Calculated properties

SrNdCuS3 (space group Pnma) / r2SCAN shifted to the HSE06 gap (remark: 4f levels left out) / calculated absorption threshold measured from the band-gap energy: 0.51 eV / photon energy at which the direct absorption coefficient reaches 10 μm⁻¹: 3.77 eV / 589 nm absorption coefficient due to k-conserving transitions: 0.00 per μm / ideal solar cell efficiency η (thickness L = 0.5 μm, direct absorption): 8.8 %
AgLa2SbS5 (space group #36) / r2SCAN shifted to the HSE06 gap / calculated absorption threshold measured from the band-gap energy: 0.19 eV / photon energy at which the direct absorption coefficient reaches 10 μm⁻¹: 1.61 eV / 589 nm absorption coefficient due to k-conserving transitions: 10 per μm / ideal solar cell efficiency η (thickness L = 0.5 μm, direct absorption): 23.7 %
PbS (space group P63mc) / r2SCAN shifted to the HSE06 gap + SOC / calculated absorption threshold measured from the band-gap energy: 0.17 eV / photon energy at which the direct absorption coefficient reaches 10 μm⁻¹: 1.96 eV / 589 nm absorption coefficient due to k-conserving transitions: 17 per μm / ideal solar cell efficiency η (thickness L = 0.5 μm, direct absorption): 9.3 %
K2CeSe3 (space group C2/m) / r2SCAN+rVV10 shifted to the HSE06 gap / calculated absorption threshold measured from the band-gap energy: 0.09 eV / photon energy at which the direct absorption coefficient reaches 10 μm⁻¹: 2.22 eV / 589 nm absorption coefficient due to k-conserving transitions: 0.30 per μm / ideal solar cell efficiency η (thickness L = 0.5 μm, direct absorption): 19.1 %